Simulation summary

formula	space group	theory	total magnetic moment per atom [μ_B/atom]
Rb2Pt3Tl5	Fmmm	r2SCAN	0.00
KBICl3	P21	r2SCAN	0.00